According to HSEsol, V2NbCu3 (P4/mmm) has a density of electronic states g(E) within roughly 0.2 eV on either side of the Fermi level of 0.707 states/eV per atom, a modulus of rigidity (Hill average) of 59.17 GPa, a Young's modulus (Voigt–Reuss–Hill average) of 160.3 GPa, an elastic stiffness c11 of 299.6 GPa, an elastic stiffness c12 of 113.8 GPa and an elastic stiffness c13 of 143.4 GPa.
At the BLYP level, tetragonal La2PdHgSb2O2 (P-4m2, No. 115) shows a density of electronic states g(E) within roughly 0.2 eV on either side of the Fermi level of 0.337 states/eV per atom.